DFT results

compound, symmetry, system, theory, remark, result
a-InZnO (In:Zn = 1:3), -, "O atom (bonded to 2 In and 3 Zn; to 2 In and 2 Zn without the defect; 3.79 Å from the defect) at interstitial H (charge -1; as a hydroxyl; nearest metals Zn at 2.2 Å, Zn at 2.3 Å, In at 2.5 Å, In at 2.6 Å and In at 2.6 Å)", HSE06 on r2SCAN geometries, "such values missed their lab check; a learned potential made the glass; it may ionize in a larger cell; metals trap two of the electrons, and in HSE06 such forms are almost never as stable as charge +1; includes a lasting rearrangement of the glass; the sign means little, as η is near 1", oxygen-17 quadrupolar coupling C_Q -1.48 MHz
"a rearranged form of amorphous SiO2 with free OH, after adsorbing 2.8 HF per nm²", -, 1.45 nm² cell, r2SCAN+rVV10, "a rebuilt layer, which a real surface needn't reach; from a provisional projection; one patch of a glass that a learned potential made", "back-bond strength as mean ICOHP before modification, Si–O bonds that stay intact at surface Si bonding to 1 added F -8.78 eV; post-modification mean ICOHP of surviving back bonds to O at surface Si bonded to 1 added F -9.13 eV"
gas-phase dissociative electron attachment e⁻ + Ru(dmbd)(CO)2 → Ru(CO)2⁻ + dmbd, -, "dmbd: 2,3-dimethylbutadiene", PBE0-D3(BJ)//ωB97X-D3(BJ), not checked against measurements, 0 K thermochemical limit for the reaction 1.43 eV
a free-standing (110) film of 8 cation layers cut from polar orthorhombic (Pca21) ZrO2, -, "polar axis c, in-plane lattice relaxed, with areas as cut, bare", HSE06 on r2SCAN+rVV10 geometries, not checked against measurements, γ_surf (mean of both faces) 1.51 J m⁻²; energy with respect to the bulk monoclinic (P21/c) phase 501.6 meV per cation; parent bulk phase energy with the monoclinic (P21/c) bulk set to zero 62.7 meV per cation; magnitude of the vacuum potential step across the slab 0.01 eV
amorphous Al₂O₃ with 7.2 OH/nm², -, "band of the symmetric C-H stretch of CH3 bonded to Si (3 modes per cell) at the reacting site after the step O-H* + SiMe3(NMe2) → O-SiMe3* + HNMe2, computational cell 1.1 nm² in area", r2SCAN+rVV10, "not checked against measurements; one small patch, and a learned potential made the glass; the product may have lower forms", IIR per cell (E ⊥ surface) 6.5 km/mol
amorphous InGaZnO_x (In/Ga/Zn molar ratio 2/1/2), -, "O atom (bonded to 3 In and 1 Zn; 3.88 Å from the defect) at an O vacancy (charge +2; the missing O was bonded to 1 Ga and 3 Zn; nearest metals Ga at 1.8 Å, Zn at 2.0 Å, Zn at 2.2 Å, Zn at 2.7 Å and In at 3.6 Å)", r2SCAN, such values missed their lab check; a learned potential made the glass, oxygen-17 quadrupolar coupling C_Q 2.08 MHz; asymmetry parameter η of the electric field gradient tensor 0.52
P substitutionals on Ti sites at the (011) TB in C54 TiSi₂, -, "coverage of 0.88 solute atoms per nm², with c the longest axis and a the shortest", r2SCAN, not checked against measurements, "most-stable-site segregation energy, bulk TiSi₂ same-site reference, negative when bound -0.84 eV"
the gas-phase reaction PCl4 → PCl3 + Cl, -, -, a collision-limit estimate on PBE0-D3(BJ), not checked against measurements, upper limit of log10 k∞ (k∞ in s⁻¹) at 200 °C 3.7; upper limit of log10 k∞ (k∞ in s⁻¹) at 300 °C 5.8; upper limit of log10 k∞ (k∞ in s⁻¹) at 400 °C 7.3
isolated system of two neutral helium atoms, -, "lowest-energy state found, with respect to the isolated atoms", scalar-relativistic LDA, the same calculation in r2SCAN missed its lab check on noble gases' repulsion below 80 eV, V(r = 2 Å) 0.012 eV; V(r = 2.2 Å) -0.006 eV
β-Ga₂O₃, -, "substitutional Fe impurity at the Ga site, charge +1, spin 2, on the Ga site with 6 O at a mean 2.00 Å, about C1 symmetry, nucleus: Ga with 4 O at 1.82 to 1.90 Å, 3.32 Å from the atom with the most spin", HSE06, the ground state is unsure; the isotropic part lacks core polarization, A_iso(⁶⁹Ga) 8.56 MHz; axial hyperfine coupling constant b of ⁶⁹Ga (with A∥ = a + 2b) 0.86 MHz
dissociation of adsorbed NHN into adsorbed NH and N on Rh(111), -, -, rev-vdW-DF2, -, "transition-state N–N bond length for the bond being broken 1.79 Å; rigid-slab imaginary frequency at the first-order saddle point, given as a positive number 577 cm⁻¹; net Bader charge of the adsorbate at the transition state -0.85 e; zero-point vibrational energy correction to the forward reaction barrier -0.08 eV"
pristine ruthenium (0001) substrate, -, "C atom (in C8H10O2Ru; bonded to 3 C and Ru; one of 2 alike) of the adsorbed product of the step Ru(dmbd)(CO)3 → Ru(dmbd)(CO)2* + CO* (dmbd = 2,3-dimethylbutadiene), at a coverage of 0.99/nm²", PBEsol ΔSCF on r2SCAN+rVV10 geometries, "not checked against measurements; the product may have lower forms; a charge-transfer final state, so the main line may lie higher", "core-level C 1s binding-energy shift (relative to C bonded to 3 C and Ru in gaseous Ru(dmbd)(CO)3, after adding the adsorbate-free surface's work function) -1.27 eV"
"orthorhombic Hf₀.₅Zr₀.₅O₂ film between (001)-oriented tungsten electrodes, with 6.0 extra oxygen atoms per square nanometer", -, O atom (bonded to 2 Hf at 2.06 to 2.18 Å and 1 W at 2.09 Å; 2.0 Å from the defect's centre; 2.1 Å into the orthorhombic Hf0.5Zr0.5O2 from the electrode's outer plane that the polarization points away from) at an O vacancy (3.9 Å into the orthorhombic Hf0.5Zr0.5O2 from the electrode's outer plane that the polarization points away from) in a stack, LAK ΔSCF on r2SCAN geometries, "atoms' shifts narrowly missed their lab check; one small model of the interface; the stack has a lower, rebuilt form; includes a wider rearrangement of the stack; the shift's zero is unsure by a few tenths of an eV", core-level O 1s binding-energy shift (relative to the mean line 3 to 5.5 Å from the metal in the orthorhombic Hf0.5Zr0.5O2 without the defect) -0.66 eV
the reaction Al(CH3)2BrCl* → Al(CH3)2Br* + Cl* on Al-terminated Al3Ti(110), -, -, harmonic transition-state theory on r2SCAN+rVV10//rev-vdW-DF2, "the same calculation in rev-vdW-DF2 missed its lab check on barriers; the path may rise further; only an estimate, as no saddle converged; further bonds break past the saddle", "200 °C forward rate constant, log10(k/s⁻¹) 6.6; 300 °C forward rate constant, log10(k/s⁻¹) 7.6; 400 °C forward rate constant, log10(k/s⁻¹) 8.4"
lone Ta ad-atom on Al(111), -, no reaction with the surface, PBEsol, the same calculation in r2SCAN+rVV10 missed its lab check, "adatom adsorption energy vs. free atom, sign chosen so that positive means bound 5.09 eV"
am-In₂O₃, -, "O atom (bonded to 4 In at 2.13 to 2.50 Å) (the lower in coupling of 2 such), defect-free quenched configuration #1", HSE06 on r2SCAN geometries, such values missed their lab check; a learned potential made the glass, oxygen-17 quadrupolar coupling C_Q 1.38 MHz
a-InGaZnO₄ (cooling rate 270 K/ps), -, "Ga atom (with a share of the trapped electrons; neighbours O at 1.86, 1.87 and 1.88 Å; nearest metal Zn at 2.54 Å; 1.76 Å from the defect) at an O vacancy (charge 0; the missing O was bonded to 2 Ga and 1 Zn; nearest metals Zn at 1.6 Å, Ga at 1.8 Å, Ga at 1.8 Å, Zn at 3.2 Å and In at 3.4 Å)", r2SCAN, a learned potential made the glass, additional s electron count in the atom's sphere compared with its defect-free value 0.05
cyclo[C(CH₂CH₃)(SiI₃)CHCHCHCH]* → cyclo[C(CH₂CH₃)(SiI₂)CHCHCHCH]* + I* on Ru/Si-terminated CsCl-type RuSi(110), -, -, RPBE//rev-vdW-DF2, not checked against measurements, reaction energy for separately adsorbed reactants and products -1.44 eV
In substitutional at the Ga site of freestanding single-layer GaSe, -, -, dielectric-dependent range-separated hybrid r2SCAN, the defect holds the carrier little better than the perfect sheet does; a charge is only barely stable; such values missed their lab check, acceptor ionization energy (−1/0) 3.70 eV; Ec − ε(−1/0) 0.04 eV; ε(0/-1) − E_vac -3.09 eV
the gas-phase reaction HfCl4(PH3) → HfCl4 + PH3, -, -, PBE0-D3(BJ), not checked against measurements, bond dissociation enthalpy (BDE) at 298 K 45.0 kJ mol⁻¹; ΔS of reaction at T = 298 K and p = 1 bar 133 J/(mol K)
substitutional Pd on the Se site in freestanding 2H-MoSe₂ monolayer, -, -, HSE06, such values missed their lab check, acceptor ionization energy (−1/0) 1.79 eV; Ec − ε(−1/0) 0.19 eV; ε(0/-1) − E_vac -3.94 eV
single gas-phase pair of neutral Kr and Tc atoms, -, "lowest-energy state found, with respect to the isolated atoms", scalar-relativistic PBE0, not checked against measurements, V(r = 0.3 Å) 9574.6 eV; V(r = 0.35 Å) 6400.9 eV; V(r = 0.4 Å) 4504.1 eV; V(r = 0.45 Å) 3254.7 eV; V(r = 0.5 Å) 2320.2 eV; V(r = 0.6 Å) 1262.4 eV
"N-site-doped GaN (P63mc, [Se]/([Se]+[N]) = 2.78%, N_Se = 1.2×10²¹ cm⁻³)", -, "neutral dopant in a 3m configuration, repeated periodically, cell clamped at the dopant-free r2SCAN lattice", r2SCAN, not checked against measurements, average Se nearest-neighbor distance 2.309 Å; length of the shortest bond to selenium 2.302 Å; length of the longest bond between selenium and its nearest neighbours 2.330 Å; Se displacement from the substitutional site 0.05 Å; mean undoped-host bond length at the substitution site 1.948 Å
"Al(CH₃)₃(ads) → Al(CH₃)₂(ads) + CH₃(ads) on Al₃Sc(111) (Al/Sc termination, Al precoverage 16.4 nm⁻²)", -, slab area 1.16 × 10⁻¹⁴ cm² per cell, harmonic transition-state theory on optB88-vdW//rev-vdW-DF2, "the same calculation in rev-vdW-DF2 missed its lab check on clean surfaces' barriers; the surface itself rearranges; only an estimate, as no saddle converged", base-10 logarithm of the reactive sticking coefficient at 300 °C 0.0
a-InGaO (In:Ga = 2:1), -, "In atom (bonded to 5 O at 2.06 to 2.26 Å), defect-free quenched configuration #2", r2SCAN with semicore states, "such values missed their lab check, which had only other elements; a learned potential made the glass; the sign means little, as η is near 1", ¹¹⁵In C_Q 317 MHz
2% biaxially compressed free-standing ML 2H-WS₂ containing one N_S defect, -, -, dielectric-dependent range-separated hybrid r2SCAN, a charge is only barely stable, lowest-energy charge state for a mid-gap Fermi level -1 e; largest stable q (signed) 1 e; lowest stable charge state -1 e
O₂ adsorbed on the (111) face of iridium with an existing adlayer of 1.9 acac/nm², -, "1.61 nm² cell, acac: acetylacetonate", rev-vdW-DF2, an adsorbed state may be short-lived, "adsorbate net charge from Bader charge analysis -0.81 e; work function change upon adsorption, ΔΦ 0.13 eV; ω_max of the adsorbate (harmonic) 612 cm⁻¹"
reaction Si2H6* → SiH3SiH2* + H* on Si-terminated CoSi2(111) precovered with 3.6 CO per nm², -, slab area 1.12 × 10⁻¹⁴ cm² per cell, RPBE//rev-vdW-DF2, not checked against measurements, reaction energy for separately adsorbed reactants and products -0.22 eV
tetragonal TlCu₂Se₂, I4/mmm, cell and coordinates from the r²SCAN meta-GGA, r2SCAN with spin–orbit coupling + Boltzmann transport with a constant mean free path, not checked against measurements, "three-axis average of the transverse orbital MR at a field-mean free path product of 100 T nm 1.1 %; three-axis average of the transverse orbital MR at a field-mean free path product of 1000 T nm 40 %; orbital contribution to the longitudinal magnetoresistance at Bλ = 100 T nm, averaged over x, y and z 0.58 %; orbital contribution to the longitudinal magnetoresistance at Bλ = 1000 T nm, averaged over x, y and z 21 %"
reaction [Hg(H₂O)₆]²⁺ + C₅H₇O₂⁻ ⇌ [Hg(C₅H₇O₂)(H₂O)]⁺ + 5 H₂O in aqueous solution, -, "ligand, in any protonation state: acetylacetonate", LC-ωPBE-D3(BJ)/SMD//B3LYP-D4 with no outer waters, the same calculation in ωB97M-V/SMD missed its lab check; the method's mean absolute error on like measurements is 8.8 log units, log stability constant (log₁₀ K) at 25 °C 24.7
SrVO₃(001)/Pca2_1-Hf₀.₅Zr₀.₅O₂(001)/SrVO₃(001) heterostructure in short circuit with VO₂ electrode termination at both interfaces, -, "8 cation planes thick, ordered alloy, cubic perovskite SrVO3 strained to fit the film, abrupt single-domain model, polarization counted from cubic fluorite", RPBE on r2SCAN+rVV10 geometries, the same calculation in HSE06 missed its lab check; the electrode is strained by up to 6.8%; an electrode reconstructed; sensitive to spin, n-type SBH (polarization away from the interface) 2.39 eV; n-type SBH (polarization into the interface) 2.47 eV; Schottky barrier for holes ΦBp (P away from the contact) 1.76 eV; hole Schottky barrier height with polarization pointing toward the interface 1.69 eV
Ni_5 on clean TiN(100), -, no reaction with the surface, RPBE, the same calculation in r2SCAN+rVV10 missed its lab check, energy of the heaped or upright form less the flat-lying form -0.80 eV